Computed values

Compound; Symmetry; System; Theory; Result
titanium molybdenum silicide Ti3Mo2Si3; Amm2, #38; -; r²SCAN+SOC; electronic density of states near the Fermi level (within about 0.4 eV) 0.687 states/eV per atom
InGa3N3As; Cm; -; r²SCAN; "lattice constant a 12.71 Å; lattice constant b 3.514 Å; cell parameter along the c axis 5.992 Å"
Fe-Cu-Al compound FeCu2Al4; R-3m, #166; (0001) face, 13.2 Å thick film; PBEsol+DMFT; "largest lasting magnetic moment of any d shell in the paramagnetic regime 0.587 Bohr magnetons; maximum instantaneous local moment of a d shell 1.698 Bohr magnetons; quasi-particle mass in units of the bare band mass 1.504"
Y-Rh-Bi compound YRhBi2; P4/nmm, #129; (100) face, 9.0 Å thick film; r²SCAN; computed band-gap energy 0.00 eV